| compound | space group | theory | result |
|---|---|---|---|
| Tl3AgMn2Cl8 | P-3m1 | r2SCAN+U+rVV10 | average QTAIM charge of Tl 0.80 e; average QTAIM charge of Ag 0.64 e; average QTAIM charge of Mn 1.40 e; average QTAIM charge of Cl -0.73 e |
| BaMg$_5$In$_2$ | Immm | r²SCAN | average QTAIM charge of Ba 1.19 e; average QTAIM charge of Mg 1.01 e; average QTAIM charge of In -3.11 e |
| MnSnS$_3$ | Pnma | r2SCAN+rVV10 | average QTAIM charge of Mn 1.34 e; average QTAIM charge of Sn 1.13 e; average QTAIM charge of S -0.82 e |
| In$_2$Sn$_3$Bi$_2$ | Pnnm | r2SCAN+rVV10 | average QTAIM charge of In 0.18 e; average QTAIM charge of Sn -0.07 e; average QTAIM charge of Bi -0.07 e |
| AcGeF$_7$ | P2$_1$/m | r²SCAN | average QTAIM charge of Ac 2.56 e; average QTAIM charge of Ge 2.84 e; average QTAIM charge of F -0.77 e |
| Sr4Pd2Ag5 | P2/m | r²SCAN | average QTAIM charge of Sr 1.36 e; average QTAIM charge of Pd -1.03 e; average QTAIM charge of Ag -0.67 e |
| 3R-molybdenum ditelluride | - | r2SCAN+rVV10 | average QTAIM charge of Mo 0.68 e; average QTAIM charge of Te -0.34 e |
| BaAuGa | P2$_1$3 | r²SCAN | average QTAIM charge of Ba 1.26 e; average QTAIM charge of Au -1.28 e; average QTAIM charge of Ga 0.02 e |